Calculated properties

formula & space group & case & method & result \\
\hline
CuPt3 & Pmmm & - & r2SCAN-L & near-Fermi-level density of states (DOS, window half-width ≈ 0.2 eV) 1.364 states/eV per atom; mean carrier speed at the Fermi energy 2.658 10⁵ m/s \\
Ti3S2Se4 & P-3m1 & - & r2SCAN+rVV10 & near-Fermi-level density of states (DOS, window half-width ≈ 0.2 eV) 0.234 states/eV per atom \\
TiAl2 & P21/m & - & HISS & near-Fermi-level density of states (DOS, window half-width ≈ 0.2 eV) 0.380 states/eV per atom \\
ordered Ba0.5Sr0.25Ca0.25 & P4mm & - & GGA-PBEsol & near-Fermi-level density of states (DOS, window half-width ≈ 0.2 eV) 1.296 states/eV per atom; mean carrier speed at the Fermi energy 2.054 10⁵ m/s; isotropic shear modulus μ (Hill approximation) 6.06 GPa; E_Hill 15.44 GPa; elastic stiffness coefficient c11 13.36 GPa; elastic stiffness coefficient c12 10.59 GPa \\
LaTiN2 & P4/mmm & - & GGA-PBEsol & near-Fermi-level density of states (DOS, window half-width ≈ 0.2 eV) 0.504 states/eV per atom; mean carrier speed at the Fermi energy 2.715 10⁵ m/s; direction-averaged Drude plasma frequency 3.012 eV; free-carrier plasma energy in the ab plane 2.197 eV; intraband plasma frequency ωp (E ∥ c) 4.190 eV; orientation-averaged ρλ product 19.43 10⁻¹⁶ Ω m² \\
TaNbPdNi & P4mm & - & r²SCAN & near-Fermi-level density of states (DOS, window half-width ≈ 0.2 eV) 0.574 states/eV per atom; mean carrier speed at the Fermi energy 4.071 10⁵ m/s; direction-averaged Drude plasma frequency 4.492 eV; free-carrier plasma energy in the ab plane 4.803 eV; intraband plasma frequency ωp (E ∥ c) 3.792 eV; orientation-averaged ρλ product 12.37 10⁻¹⁶ Ω m² \\
Pt5SnP & P4/mmm & - & r²SCAN & near-Fermi-level density of states (DOS, window half-width ≈ 0.2 eV) 0.342 states/eV per atom \\
YRhAgZn & F-43m & - & HSE & near-Fermi-level density of states (DOS, window half-width ≈ 0.2 eV) 0.481 states/eV per atom; mean carrier speed at the Fermi energy 6.417 10⁵ m/s; elastic stiffness coefficient c11 100.3 GPa; elastic stiffness coefficient c12 101.6 GPa; elastic stiffness coefficient c44 6.22 GPa \\
Nb3Al5 & Cmmm & - & WC & near-Fermi-level density of states (DOS, window half-width ≈ 0.2 eV) 0.492 states/eV per atom \\
Pd5SnSe2 & I4/mmm & (001) in-plane biaxial strain of +3% & r2SCAN+D3(BJ)-ATM & near-Fermi-level density of states (DOS, window half-width ≈ 0.2 eV) 0.502 states/eV per atom; average in-plane stress (σxx + σyy)/2 (tensile > 0) 2.519 GPa \\
AgLaCuGa2 & I-4m2 & on the lattice of MgLaCuGa2 & AM05 & near-Fermi-level density of states (DOS, window half-width ≈ 0.2 eV) 0.766 states/eV per atom \\
SrIrCoSi2 & I-4m2 & - & GGA-PBEsol & near-Fermi-level density of states (DOS, window half-width ≈ 0.2 eV) 0.350 states/eV per atom; isotropic shear modulus μ (Hill approximation) 79.93 GPa; E_Hill 191.9 GPa; elastic stiffness coefficient c11 241.0 GPa; elastic stiffness coefficient c12 89.78 GPa; elastic stiffness coefficient c13 61.44 GPa \\
In5N4P & R3m & under 5 GPa & GGA-PBEsol & near-Fermi-level density of states (DOS, window half-width ≈ 0.2 eV) 0.061 states/eV per atom \\
SrZn2InGa & I4mm & - & HSE & near-Fermi-level density of states (DOS, window half-width ≈ 0.2 eV) 0.317 states/eV per atom \\
Ti4CdC2P & P-6m2 & - & HSE & near-Fermi-level density of states (DOS, window half-width ≈ 0.2 eV) 0.427 states/eV per atom \\
AlZrCN & R3m & - & GGA-PBEsol & near-Fermi-level density of states (DOS, window half-width ≈ 0.2 eV) 0.057 states/eV per atom; isotropic shear modulus μ (Hill approximation) 102.3 GPa; E_Hill 266.5 GPa; elastic stiffness coefficient c11 451.9 GPa; elastic stiffness coefficient c12 133.8 GPa; elastic stiffness coefficient c13 101.0 GPa \\
Ca2Pt2Ga & Immm & - & GGA-PBEsol & near-Fermi-level density of states (DOS, window half-width ≈ 0.2 eV) 0.424 states/eV per atom; isotropic shear modulus μ (Hill approximation) 38.80 GPa; E_Hill 101.7 GPa; direction-averaged Drude plasma frequency 4.471 eV; orientation-averaged ρλ product 15.98 10⁻¹⁶ Ω m²; Hill-averaged Poisson ratio 0.310 \\
Ta4WCr & P4/mmm & - & HSEsol & near-Fermi-level density of states (DOS, window half-width ≈ 0.2 eV) 0.824 states/eV per atom \\
L21 Rh2CuSn & - & - & TM & near-Fermi-level density of states (DOS, window half-width ≈ 0.2 eV) 0.403 states/eV per atom; mean carrier speed at the Fermi energy 5.149 10⁵ m/s \\
Ge2TiNbO6 & R3 & - & vdW-DF2 & near-Fermi-level density of states (DOS, window half-width ≈ 0.2 eV) 0.601 states/eV per atom \\
Zr3NiO & Cmcm & (010) in-plane biaxial strain of +1.5% & r²SCAN & near-Fermi-level density of states (DOS, window half-width ≈ 0.2 eV) 0.660 states/eV per atom; elastic strain energy 6.551 meV per atom; average in-plane stress (σxx + σyy)/2 (tensile > 0) 4.239 GPa \\
ScMo5 & C2/m & under 12 GPa & HSE & near-Fermi-level density of states (DOS, window half-width ≈ 0.2 eV) 0.521 states/eV per atom \\
InGeTe2 & R-3m & under uniaxial strain of +1% in the [1-100] direction & vdW-DF3-opt1 & near-Fermi-level density of states (DOS, window half-width ≈ 0.2 eV) 0.437 states/eV per atom; mean carrier speed at the Fermi energy 7.240 10⁵ m/s \\
ordered Zr0.5Ti0.5Zn2 & F-43m & - & BLYP & near-Fermi-level density of states (DOS, window half-width ≈ 0.2 eV) 0.726 states/eV per atom; degree of spin polarisation around EF -28.59 %; maximum site-projected spin moment 1.197 μ_B \\